Computed values

With SevenNet-0 (machine-learned potential), we obtain for Zr3Cd2O8 [C2/m, no. 12] a bulk elastic modulus of 101 GPa.

With DFT (LDA), we obtain for Pd2YAg [P4/mmm, no. 123] a formation energy of -0.59 eV per atom.

Calculations on SnZrSSe3 [Cm, no. 8] with PET-OMat-S+D3(BJ) (machine-learned potential) yield a formation energy of -0.94 eV per atom.

With DFT-HSE06, we obtain for zinc tin antimonide [I-42d, no. 122] (-3% uniaxial deformation along [110]) a mean atomic volume of 31.2 Å3/atom.

With DFT-HSE06, we obtain for Ba4Hg2BiAsSb2 [Pm] (remark: doubtful) a CBM effective mass of 0.29 m_0.

Calculations on Al2CuNiIr2Ti2 [P-4m2, no. 115] with LAK yield a mean atomic volume of 14.1 Å3/atom.

Calculations on CuZrMg [P4/nmm, no. 129] with DFT-r2SCAN yield a room-temperature resistivity of 14.6 μΩ·cm.

Calculations on Al2Ga2N3As [Cmm2, no. 35] with r2SCAN0 (remark: doubtful) yield a calculated minimum direct band gap of 1.181 eV.

With PET-OMAD-S (machine-learned potential), we obtain for Y2SiS [P4/mmm, no. 123] (constrained to the Y2SiSe lattice) (remark: without LO-TO splitting) a maximum zone-center phonon frequency (no LO-TO splitting) of 280 1/cm.

With DFT-HSE06, we obtain for RbScC2O6 [R-3] a formation energy of -2.22 eV per atom.

With DFT-PBEsol, we obtain for RhBaAsO6 [P312, no. 149] a VRH shear modulus G of 41.67 GPa, a modulus of elasticity (Hill average) of 110.4 GPa, an elastic tensor component C11 of 212.5 GPa, an elastic tensor component C12 of 109.3 GPa, an elastic tensor component C13 of 58.13 GPa and an elastic tensor component C33 of 124.5 GPa.

Calculations on B4PBiSb2 [R3m] with DFT-r2SCAN yield a lattice constant a of 3.640 Å, a unit-cell edge length c of 35.70 Å, a density of 6.404 g cm⁻³ and a mean nearest-neighbour (NN) spacing of 2.164 Å.

With SevenNet-l3i5 (machine-learned potential), we obtain for ordered TaGe0.25Si1.75 [Pmm2, no. 25] (remark: without LO-TO splitting) a maximum zone-center phonon frequency (no LO-TO splitting) of 435 1/cm.

With DFT-HSE06, we obtain for TaRh4Al5 [P4/mmm] (on the lattice of TaNi4Al5) a N(E) within ~0.2 eV of E_F of 0.221 states/eV per atom.

With HISS, we obtain for TaTiGe [P4/nmm, no. 129] a calculated electronic band gap of 0.00 eV.

With DFT-r2SCAN, we obtain for Pt4CrV [Pmmm, no. 47] (+1.5% uniaxial deformation along [010]) (remark: doubtful) a calculated electronic band gap of 0.00 eV.

Calculations on AgMgF3 [R-3, no. 148] with PBEsol+D3(BJ) (remark: doubtful: it includes the strain energy of another functional's geometry) yield a formation energy of -2.43 eV per atom.

Calculations on TeSe2 [C2, no. 5] with HSE06+D3 (remark: without LO-TO splitting) yield a maximum zone-center phonon frequency (no LO-TO splitting) of 237 1/cm.

With DFT (LDA), we obtain for In5Ge [Cmmm, no. 65] (constrained to the In5Sn lattice) a calculated electronic band gap of 0.00 eV.

With r2SCAN+D3(BJ)-ATM, we obtain for MgNaAsO4 [I-4, no. 82] (remark: doubtful) a hole eff. mass (directional harmonic avg.) of 5.831 m_0.

Calculations on ZrLaBa2O6 [C2/m, no. 12] (under 8 GPa pressure) with DFT-r2SCAN yield a lattice constant a of 10.45 Å, a length of lattice vector b of 6.009 Å, a unit-cell edge length c of 6.157 Å, a density of 6.320 g cm⁻³, a mean nearest-neighbour (NN) spacing of 2.201 Å and a shortest bond length from Zr to its first coordination sphere of 2.069 Å.

Calculations on Ca3AlN [Pm-3m] with DFT-PBEsol (remark: without LO-TO splitting) yield a maximum zone-center phonon frequency (no LO-TO splitting) of 284 1/cm.

Calculations on Sc5Co4Ni [P4/mmm] with SevenNet-l3i5 (machine-learned potential) yield a formation energy of -0.43 eV per atom.

With optPBE-vdW, we obtain for ordered BaGe1.5Si0.5 [P-6m2, no. 187] a calculated electronic band gap of 0.00 eV.

With r2SCAN+rVV10, we obtain for Ga3B2P5 [Imm2, no. 44] a calculated electronic band gap of 0.67 eV.

Calculations on HfZrN2O [I4mm] (at 12 GPa) with r2SCAN0 yield a calculated minimum direct band gap of 4.396 eV.

Calculations on full-Heusler SnRh2Mn with optB86b-vdW yield a N(E) within ~0.2 eV of E_F of 0.532 states/eV per atom, a ⟨v_F⟩ of 4.027 10⁵ m/s, a degree of spin polarisation around E_F of 1.00 % and a largest local spin magnetic moment μ_spin of 3.733 Bohr magnetons.

With TPSS, we obtain for InGa2AlSbP3 [Pm] a calculated electronic band gap of 0.47 eV.

Calculations on ZnCaSSe [P-4m2, no. 115] with PET-OMat-S (machine-learned potential) yield a formation energy of -1.22 eV per atom.

With PET-OMat-S (machine-learned potential), we obtain for PtY2Ge [Amm2, no. 38] a formation energy of -1.10 eV per atom.

With SevenNet-l3i5 (machine-learned potential), we obtain for ZnSnAsSb [R3m] a bulk elastic modulus of 46 GPa.

Calculations on ordered Mg0.4Cd0.6S [R-3m, no. 166] (-2% (10-10) biaxial strain) with DFT-r2SCAN yield a static dielectric constant ε_0 of 20.3.